Calculated properties

Task: estimate the DFT-HSE06 result for Ba(PF6)2 (space group P1).
Answer: theoretical smallest direct gap 10.07 eV and theoretical electronic band gap Eg with SOC included 10.04 eV

Q: What does DFT-r2SCAN give for BaNiIrCu (space group R3m)?
A: The average atomic basin volume of barium from Bader analysis is 27.6 Å3, the average atomic basin volume of nickel from Bader analysis is 15.1 Å3, the average atomic basin volume of iridium from Bader analysis is 26.2 Å3 and the average atomic basin volume of copper from Bader analysis is 15.0 Å3.

Q: What does DFT-r2SCAN give for TbGa (space group Cmcm)?
A: The average atomic basin volume of terbium from Bader analysis is 20.1 Å3 and the average atomic basin volume of gallium from Bader analysis is 28.0 Å3.

Q: What does r2SCAN+rVV10 give for Sn4Bi2P (space group R-3m)?
A: The N(EF) including spin-orbit coupling is 0.33 per eV per atom.

Task: estimate the r2SCAN+U result for KNaV4O9·2H2O (space group C2/c).
Answer: magnitude of CQ(Na) 3.42 MHz and highest ν_NQR(Na) 1.71 MHz

Task: estimate the DFT-r2SCAN result for PtIn3 (space group Cmcm).
Answer: cell volume per atom 21.6 Å^3/atom

Q: What does r2SCAN+U give for Li2Fe2SiO6 (space group C222)?
A: The conduction-band effective mass is 40.00 m₀.

Q: What does DFT-r2SCAN give for LaPdPt2 (space group P4/mmm)?
A: The theoretical energy band gap is 0.00 eV.